Calculated properties

Calculations on WMoCaBaO₈ in #82 with DFT-r2SCAN (remark: doubtful: it includes the strain energy of another functional's geometry) yield an energy of mixing ΔE_mix (reference states: BaCaW₂O₈ and BaCaMo₂O₈, both in space group I-4) of -1.207 meV per atom.